Crystal & System & Theory & Remark & Result \\
\hline
amorphous phase of In-Ga-Zn-O with 2:1:3 cation stoichiometry & O atom (bonded to 1 In and 3 Zn; 3.72 Å from the defect) at interstitial H (charge +1; as a hydroxyl; nearest metals In at 2.4 Å, Zn at 2.4 Å, Zn at 2.5 Å, Zn at 2.6 Å and Zn at 2.7 Å) & r2SCAN meta-GGA & not checked against measurements; a learned potential made the glass; without the cell's charged background, about 0.2 eV higher per unit of positive charge; with the core hole its sign may differ & initial-state ΔBE(O 1s) vs. the O mean in the defect-free film -0.74 eV; O 1s binding energy shift without final-state effects, relative to the same atom in the absence of the defect 0.01 eV \\
amorphous phase of In-Ga-Zn-O with 10:1:1 cation stoichiometry & O atom (bonded to 4 In; 2.99 Å from the defect) at an O vacancy (charge +2; the missing O was bonded to 3 In and 1 Ga; nearest metals Ga at 2.0 Å, In at 2.3 Å, In at 2.4 Å, In at 2.9 Å and In at 3.5 Å) & r2SCAN meta-GGA & not checked against measurements; a learned potential made the glass; includes a lasting rearrangement of the glass; without the cell's charged background, about 0.2 eV higher per unit of positive charge; with the core hole its sign may differ & initial-state ΔBE(O 1s) vs. the O mean in the defect-free film 0.07 eV; O 1s binding energy shift without final-state effects, relative to the same atom in the absence of the defect -0.17 eV \\
amorphous In-Ga-Zn oxide (In:Ga:Zn = 3:2:1) & O atom (bonded to 3 In and 1 Ga; 2.80 Å from the defect) at an O vacancy holding one H (charge +1; as H on metal; the missing O was bonded to 2 In and 2 Ga; nearest metals Ga at 1.8 Å, Ga at 2.1 Å, In at 2.5 Å, In at 2.6 Å and In at 3.6 Å) & r2SCAN meta-GGA & not checked against measurements; a learned potential made the glass; without the cell's charged background, about 0.2 eV higher per unit of positive charge; with the core hole its sign may differ & initial-state ΔBE(O 1s) vs. the O mean in the defect-free film -0.03 eV; O 1s binding energy shift without final-state effects, relative to the same atom in the absence of the defect 0.17 eV \\
amorphous Ga2O3 & O atom (bonded to 3 Ga; 1.97 Å from the defect) at an O vacancy with one H 3.0 Å away (charge -1; as H on metal; the missing O was bonded to 3 Ga; the metals nearest to the vacant site are Ga at 1.0 Å, Ga at 1.8 Å, Ga at 2.5 Å, Ga at 3.0 Å and Ga at 3.2 Å) & r2SCAN meta-GGA & not checked against measurements; a learned potential made the glass; metals trap two of the electrons; includes a lasting rearrangement of the glass; without the cell's charged background, about 0.2 eV higher per unit of positive charge; with the core hole its sign may differ & initial-state ΔBE(O 1s) vs. the O mean in the defect-free film -0.24 eV; O 1s binding energy shift without final-state effects, relative to the same atom in the absence of the defect 0.43 eV \\
amorphous In-Ga-Zn oxide (In:Ga:Zn = 3:1:1) & O atom (of a hydroxyl; neighbours In at 2.17 Å (which has 5 O), In at 2.37 Å (6 O), In at 2.55 Å (6 O); H at 0.993 Å; 0.99 Å from the defect) at interstitial H (charge +1; as a hydroxyl; nearest metals In at 2.4 Å, Zn at 2.6 Å, In at 2.6 Å, In at 2.9 Å and Ga at 3.0 Å) & r2SCAN meta-GGA & not checked against measurements; a learned potential made the glass; without the cell's charged background, about 0.2 eV higher per unit of positive charge; with the core hole its sign may differ & initial-state ΔBE(O 1s) vs. the O mean in the defect-free film 0.74 eV; O 1s binding energy shift without final-state effects, relative to the same atom in the absence of the defect 0.86 eV \\
amorphous Ga-Zn oxide (Ga:Zn = 1:1) & O atom (bonded to 1 Ga and 3 Zn; 3.17 Å from the defect) at an O vacancy (charge +2; the missing O was bonded to 2 Ga and 1 Zn; nearest metals Zn at 1.5 Å, Ga at 2.1 Å, Ga at 2.9 Å, Zn at 3.1 Å and Ga at 3.3 Å) & r2SCAN meta-GGA & not checked against measurements; a learned potential made the glass; includes a lasting rearrangement of the glass; without the cell's charged background, about 0.2 eV higher per unit of positive charge; with the core hole its sign may differ & initial-state ΔBE(O 1s) vs. the O mean in the defect-free film -0.13 eV; O 1s binding energy shift without final-state effects, relative to the same atom in the absence of the defect -0.01 eV \\
amorphous In-Zn oxide (In:Zn = 5:1) & O atom (bonded to 3 In; 3.54 Å from the defect) at an O vacancy (charge +2; the missing O was bonded to 4 In; nearest metals In at 2.3 Å, In at 2.7 Å, In at 2.7 Å, In at 2.8 Å and In at 3.4 Å) & r2SCAN meta-GGA & not checked against measurements; a learned potential made the glass; without the cell's charged background, about 0.2 eV higher per unit of positive charge; with the core hole its sign may differ & initial-state ΔBE(O 1s) vs. the O mean in the defect-free film 0.37 eV; O 1s binding energy shift without final-state effects, relative to the same atom in the absence of the defect 0.40 eV \\
amorphous phase of In-Ga-Zn-O with 1:2:1 cation stoichiometry & O atom (bonded to 2 Ga and 1 Zn; 2.65 Å from the defect) at an O vacancy (charge 0; the missing O was bonded to 2 Ga and 2 Zn; nearest metals Ga at 1.3 Å, Zn at 1.8 Å, Zn at 2.0 Å, Ga at 2.4 Å and Ga at 3.2 Å) & r2SCAN meta-GGA & not checked against measurements; a learned potential made the glass; includes a lasting rearrangement of the glass; with the core hole its sign may differ & initial-state ΔBE(O 1s) vs. the O mean in the defect-free film 0.10 eV; O 1s binding energy shift without final-state effects, relative to the same atom in the absence of the defect -0.01 eV \\
amorphous ternary oxide containing gallium and zinc in a mole ratio of 1 to 5 & O atom (bonded to 4 Zn; 2.93 Å from the defect) at interstitial H (charge -1; as a hydroxyl; nearest metals Zn at 2.3 Å, Zn at 2.3 Å, Ga at 2.4 Å, Zn at 2.4 Å and Zn at 2.6 Å) & r2SCAN meta-GGA & not checked against measurements; a learned potential made the glass; it may ionize in a larger cell; metals trap two of the electrons, and in HSE06 such forms are almost never as stable as charge +1; without the cell's charged background, about 0.2 eV higher per unit of positive charge; with the core hole its sign may differ & initial-state ΔBE(O 1s) vs. the O mean in the defect-free film 0.03 eV; O 1s binding energy shift without final-state effects, relative to the same atom in the absence of the defect -0.20 eV \\
amorphous ternary oxide containing gallium and zinc in a mole ratio of 1 to 2 & O atom (bonded to 2 Ga and 1 Zn; 3.24 Å from the defect) at an O vacancy holding two H (charge 0; as two H on metals; the missing O was bonded to 1 Ga and 3 Zn; nearest metals Ga at 1.8 Å, Zn at 2.1 Å, Zn at 2.2 Å, Zn at 3.1 Å and Zn at 3.2 Å) & r2SCAN meta-GGA & not checked against measurements; a learned potential made the glass; includes a lasting rearrangement of the glass; with the core hole its sign may differ & initial-state ΔBE(O 1s) vs. the O mean in the defect-free film 0.28 eV; O 1s binding energy shift without final-state effects, relative to the same atom in the absence of the defect 0.31 eV \\
amorphous ternary oxide containing indium and gallium in a mole ratio of 1 to 2 & O atom (bonded to 2 In and 1 Ga; to 1 In and 2 Ga without the defect; 3.30 Å from the defect) at an O vacancy with two H 3.5 and 4.1 Å away (charge 0; as two H on metals; the missing O was bonded to 1 In and 2 Ga; the metals nearest to the vacant site are Ga at 2.0 Å, In at 2.0 Å, Ga at 2.3 Å, In at 3.0 Å and In at 3.5 Å) & r2SCAN meta-GGA & not checked against measurements; a learned potential made the glass; with the core hole its sign may differ & initial-state ΔBE(O 1s) vs. the O mean in the defect-free film 0.23 eV; O 1s binding energy shift without final-state effects, relative to the same atom in the absence of the defect 0.26 eV \\
amorphous In-Ga-Zn oxide (In:Ga:Zn = 4:1:1) & O atom (bonded to 3 In and 1 Zn; 3.33 Å from the defect) at an O vacancy (charge 0; the missing O was bonded to 2 In and 1 Ga; nearest metals Ga at 1.6 Å, In at 1.8 Å, In at 2.5 Å, In at 3.3 Å and In at 3.5 Å) & r2SCAN meta-GGA & not checked against measurements; a learned potential made the glass; with the core hole its sign may differ & initial-state ΔBE(O 1s) vs. the O mean in the defect-free film -0.08 eV; O 1s binding energy shift without final-state effects, relative to the same atom in the absence of the defect -0.24 eV \\
amorphous phase of In-Ga-Zn-O with 1:3:6 cation stoichiometry & O atom (bonded to 1 Ga and 3 Zn; 3.29 Å from the defect) at an O vacancy holding one H (charge -1; as H on metal; the missing O was bonded to 1 Ga and 3 Zn; nearest metals Zn at 1.9 Å, Zn at 2.0 Å, Ga at 2.1 Å, Zn at 2.7 Å and Ga at 2.8 Å) & r2SCAN meta-GGA & not checked against measurements; a learned potential made the glass; metals trap two of the electrons, and in HSE06 such forms are almost never as stable as charge +1; without the cell's charged background, about 0.2 eV higher per unit of positive charge; with the core hole its sign may differ & initial-state ΔBE(O 1s) vs. the O mean in the defect-free film 0.87 eV; O 1s binding energy shift without final-state effects, relative to the same atom in the absence of the defect 0.19 eV \\
amorphous In-Ga-Zn oxide (In:Ga:Zn = 5:1:6) & O atom (bonded to 1 In and 3 Zn; 2.85 Å from the defect) at interstitial H (charge -1; as H on metal; nearest metals Zn at 1.6 Å, Zn at 1.7 Å, In at 3.1 Å, In at 3.4 Å and Zn at 3.4 Å) & r2SCAN meta-GGA & not checked against measurements; a learned potential made the glass; usually not the lowest form at this charge; includes a lasting rearrangement of the glass; without the cell's charged background, about 0.2 eV higher per unit of positive charge; with the core hole its sign may differ & initial-state ΔBE(O 1s) vs. the O mean in the defect-free film -0.55 eV; O 1s binding energy shift without final-state effects, relative to the same atom in the absence of the defect -0.45 eV \\
amorphous In-Ga-Zn oxide (In:Ga:Zn = 1:1:2) & O atom (bonded to 2 In and 2 Zn; 3.82 Å from the defect) at an O vacancy (charge 0; the missing O was bonded to 1 In and 2 Zn; nearest metals Zn at 1.6 Å, Zn at 1.6 Å, In at 2.1 Å, Zn at 2.8 Å and In at 3.0 Å) & r2SCAN meta-GGA & not checked against measurements; a learned potential made the glass; with the core hole its sign may differ & initial-state ΔBE(O 1s) vs. the O mean in the defect-free film -0.06 eV; O 1s binding energy shift without final-state effects, relative to the same atom in the absence of the defect -0.01 eV \\
amorphous ternary oxide containing indium and gallium in a mole ratio of 2 to 1 & O atom (bonded to 4 In; to 3 In without the defect; 3.35 Å from the defect) at an O vacancy (charge +2; the missing O was bonded to 2 In and 1 Ga; nearest metals Ga at 2.0 Å, In at 2.3 Å, In at 2.5 Å, Ga at 2.7 Å and In at 3.0 Å) & r2SCAN meta-GGA & not checked against measurements; a learned potential made the glass; without the cell's charged background, about 0.2 eV higher per unit of positive charge; with the core hole its sign may differ & initial-state ΔBE(O 1s) vs. the O mean in the defect-free film 0.10 eV; O 1s binding energy shift without final-state effects, relative to the same atom in the absence of the defect 0.50 eV \\
amorphous ternary oxide containing indium and gallium in a mole ratio of 1 to 1 & O atom (bonded to 3 In and 1 Ga; 3.11 Å from the defect) at an O vacancy with one H 2.1 Å away (charge -1; as H on metal; the missing O was bonded to 1 In and 2 Ga; the metals nearest to the vacant site are Ga at 1.4 Å, In at 1.7 Å, Ga at 2.5 Å, Ga at 3.4 Å and Ga at 3.4 Å) & r2SCAN meta-GGA & not checked against measurements; a learned potential made the glass; the structure isn't a minimum in HSE06; metals trap two of the electrons, and in HSE06 such forms are almost never as stable as charge +1; without the cell's charged background, about 0.2 eV higher per unit of positive charge; with the core hole its sign may differ & initial-state ΔBE(O 1s) vs. the O mean in the defect-free film 0.64 eV; O 1s binding energy shift without final-state effects, relative to the same atom in the absence of the defect -0.18 eV \\
amorphous phase of In-Ga-Zn-O with 1:4:1 cation stoichiometry & O atom (bonded to 3 Ga; 2.38 Å from the defect) at an O vacancy (charge 0; the missing O was bonded to 3 Ga and 1 Zn; nearest metals Ga at 1.4 Å, Ga at 1.8 Å, Ga at 2.4 Å, Zn at 2.5 Å and Ga at 3.7 Å) & r2SCAN meta-GGA & not checked against measurements; a learned potential made the glass; with the core hole its sign may differ & initial-state ΔBE(O 1s) vs. the O mean in the defect-free film 0.03 eV; O 1s binding energy shift without final-state effects, relative to the same atom in the absence of the defect 0.16 eV \\
amorphous ternary oxide containing gallium and zinc in a mole ratio of 5 to 1 & O atom (bonded to 2 Ga and 1 Zn; 3.02 Å from the defect) at an O vacancy (charge 0; the missing O was bonded to 3 Ga; nearest metals Ga at 1.5 Å, Ga at 1.5 Å, Ga at 2.4 Å, Ga at 2.9 Å and Ga at 3.3 Å) & r2SCAN meta-GGA & not checked against measurements; a learned potential made the glass; with the core hole its sign may differ & initial-state ΔBE(O 1s) vs. the O mean in the defect-free film -0.30 eV; O 1s binding energy shift without final-state effects, relative to the same atom in the absence of the defect -0.24 eV \\
amorphous In-Zn oxide (In:Zn = 2:1) & O atom (bonded to 2 In and 2 Zn; 3.66 Å from the defect) at interstitial H (charge +1; as a hydroxyl; nearest metals Zn at 2.4 Å, In at 2.5 Å, Zn at 2.5 Å, In at 2.9 Å and Zn at 3.1 Å) & r2SCAN meta-GGA & not checked against measurements; a learned potential made the glass; without the cell's charged background, about 0.2 eV higher per unit of positive charge; with the core hole its sign may differ & initial-state ΔBE(O 1s) vs. the O mean in the defect-free film -0.06 eV; O 1s binding energy shift without final-state effects, relative to the same atom in the absence of the defect 0.03 eV \\
amorphous ternary oxide containing indium and zinc in a mole ratio of 1 to 1 & O atom (bonded to 3 In and 1 Zn; 2.87 Å from the defect) at an O vacancy with one H 4.1 Å away (charge -1; as H on metal; the missing O was bonded to 2 In and 2 Zn; the metals nearest to the vacant site are Zn at 1.6 Å, In at 1.8 Å, In at 2.5 Å, In at 3.1 Å and Zn at 3.3 Å) & r2SCAN meta-GGA & not checked against measurements; a learned potential made the glass; metals trap two of the electrons, and in HSE06 such forms are almost never as stable as charge +1; without the cell's charged background, about 0.2 eV higher per unit of positive charge; with the core hole its sign may differ & initial-state ΔBE(O 1s) vs. the O mean in the defect-free film -0.31 eV; O 1s binding energy shift without final-state effects, relative to the same atom in the absence of the defect 0.04 eV \\
amorphous phase of In-Ga-Zn-O with 3:1:2 cation stoichiometry & O atom (bonded to 1 In and 2 Ga; 3.53 Å from the defect) at interstitial H (charge -1; as a hydroxyl; nearest metals Ga at 2.3 Å, Zn at 2.6 Å, In at 2.7 Å, Ga at 2.8 Å and In at 2.8 Å) & r2SCAN meta-GGA & not checked against measurements; a learned potential made the glass; it may ionize in a larger cell; metals trap two of the electrons, and in HSE06 such forms are almost never as stable as charge +1; without the cell's charged background, about 0.2 eV higher per unit of positive charge; with the core hole its sign may differ & initial-state ΔBE(O 1s) vs. the O mean in the defect-free film 0.21 eV; O 1s binding energy shift without final-state effects, relative to the same atom in the absence of the defect 0.10 eV \\
amorphous ternary oxide containing indium and gallium in a mole ratio of 1 to 5 & O atom (neighbours Ga at 1.80 Å (which has 4 O), Ga at 1.92 Å (5 O), In at 2.10 Å (5 O); 2.4 Å from the defect) at an O vacancy holding one H (charge -1; as H on metal; the missing O was bonded to 1 In and 2 Ga; nearest metals Ga at 1.6 Å, In at 1.7 Å, Ga at 2.2 Å, Ga at 3.3 Å and In at 3.4 Å) & r2SCAN meta-GGA & not checked against measurements; a learned potential made the glass; metals trap two of the electrons, and in HSE06 such forms are almost never as stable as charge +1; includes a lasting rearrangement of the glass; without the cell's charged background, about 0.2 eV higher per unit of positive charge; with the core hole its sign may differ & initial-state ΔBE(O 1s) vs. the O mean in the defect-free film -0.50 eV; O 1s binding energy shift without final-state effects, relative to the same atom in the absence of the defect -1.06 eV \\
glassy InGaZnO$_4$ & O atom (bonded to 1 Ga and 3 Zn; 2.92 Å from the defect) at an O vacancy (charge +2; the missing O was bonded to 2 Ga and 1 Zn; nearest metals Zn at 2.1 Å, Ga at 2.4 Å, Zn at 2.9 Å, Ga at 2.9 Å and In at 3.1 Å) & r2SCAN meta-GGA & not checked against measurements; a learned potential made the glass; without the cell's charged background, about 0.2 eV higher per unit of positive charge; with the core hole its sign may differ & initial-state ΔBE(O 1s) vs. the O mean in the defect-free film 0.76 eV; O 1s binding energy shift without final-state effects, relative to the same atom in the absence of the defect 0.16 eV \\
amorphous ternary oxide containing indium and zinc in a mole ratio of 1 to 3 & O atom (bonded to 4 Zn; 3.90 Å from the defect) at an O vacancy (charge +2; the missing O was bonded to 1 In and 3 Zn; nearest metals Zn at 2.1 Å, Zn at 2.1 Å, In at 2.5 Å, Zn at 2.8 Å and In at 3.3 Å) & r2SCAN meta-GGA & not checked against measurements; a learned potential made the glass; without the cell's charged background, about 0.2 eV higher per unit of positive charge; with the core hole its sign may differ & initial-state ΔBE(O 1s) vs. the O mean in the defect-free film 0.07 eV; O 1s binding energy shift without final-state effects, relative to the same atom in the absence of the defect -0.01 eV \\
amorphous In-Zn oxide (In:Zn = 1:2) & O atom (bonded to 1 In and 3 Zn; 3.06 Å from the defect) at an O vacancy (charge +2; the missing O was bonded to 2 In and 2 Zn; nearest metals Zn at 2.3 Å, Zn at 2.3 Å, In at 2.7 Å, In at 3.0 Å and Zn at 3.0 Å) & r2SCAN meta-GGA & not checked against measurements; a learned potential made the glass; without the cell's charged background, about 0.2 eV higher per unit of positive charge; with the core hole its sign may differ & initial-state ΔBE(O 1s) vs. the O mean in the defect-free film -0.07 eV; O 1s binding energy shift without final-state effects, relative to the same atom in the absence of the defect 0.04 eV \\
amorphous ternary oxide containing gallium and zinc in a mole ratio of 2 to 1 & O atom (bonded to 2 Ga and 1 Zn; 3.58 Å from the defect) at an O vacancy (charge 0; the missing O was bonded to 2 Ga and 1 Zn; nearest metals Ga at 1.5 Å, Ga at 1.6 Å, Zn at 3.3 Å, Ga at 3.3 Å and Ga at 3.5 Å) & r2SCAN meta-GGA & not checked against measurements; a learned potential made the glass; with the core hole its sign may differ & initial-state ΔBE(O 1s) vs. the O mean in the defect-free film -0.30 eV; O 1s binding energy shift without final-state effects, relative to the same atom in the absence of the defect -0.08 eV \\
glassy In$_2$O$_3$ & O atom (neighbours In at 2.17 Å (which has 6 O), In at 2.18 Å (6 O), In at 2.29 Å (6 O), In at 2.37 Å (6 O)), quenched, defect-free, sample ID 5 & r2SCAN meta-GGA & not checked against measurements; a learned potential made the glass & initial-state ΔBE(O 1s) vs. the O mean in the defect-free film -0.45 eV \\
amorphous phase of In-Ga-Zn-O with 2:3:1 cation stoichiometry & O atom (bonded to 1 In, 1 Ga and 1 Zn; 3.76 Å from the defect) at interstitial H (charge -1; as a hydroxyl; nearest metals Ga at 2.5 Å, In at 2.6 Å, In at 2.7 Å, In at 3.0 Å and In at 3.2 Å) & r2SCAN meta-GGA & not checked against measurements; a learned potential made the glass; it may ionize in a larger cell; metals trap two of the electrons, and in HSE06 such forms are almost never as stable as charge +1; without the cell's charged background, about 0.2 eV higher per unit of positive charge; with the core hole its sign may differ & initial-state ΔBE(O 1s) vs. the O mean in the defect-free film -0.27 eV; O 1s binding energy shift without final-state effects, relative to the same atom in the absence of the defect -0.27 eV \\
amorphous phase of In-Ga-Zn-O with 5:1:3 cation stoichiometry & O atom (bonded to 3 In and 1 Ga; to 2 In and 1 Ga without the defect; 3.03 Å from the defect) at interstitial H (charge -1; as H on metal; nearest metals Zn at 1.7 Å, In at 1.9 Å, Zn at 2.5 Å, Ga at 2.9 Å and In at 3.2 Å) & r2SCAN meta-GGA & not checked against measurements; a learned potential made the glass; usually not the lowest form at this charge; without the cell's charged background, about 0.2 eV higher per unit of positive charge; with the core hole its sign may differ & initial-state ΔBE(O 1s) vs. the O mean in the defect-free film 0.15 eV; O 1s binding energy shift without final-state effects, relative to the same atom in the absence of the defect -0.02 eV \\
amorphous ternary oxide containing indium and gallium in a mole ratio of 3 to 1 & O atom (bonded to 2 In and 1 Ga; 3.94 Å from the defect) at interstitial H (charge +1; as a hydroxyl; nearest metals Ga at 2.4 Å, In at 2.6 Å, In at 2.7 Å, In at 2.9 Å and In at 3.1 Å) & r2SCAN meta-GGA & not checked against measurements; a learned potential made the glass; without the cell's charged background, about 0.2 eV higher per unit of positive charge; with the core hole its sign may differ & initial-state ΔBE(O 1s) vs. the O mean in the defect-free film -0.05 eV; O 1s binding energy shift without final-state effects, relative to the same atom in the absence of the defect 0.06 eV \\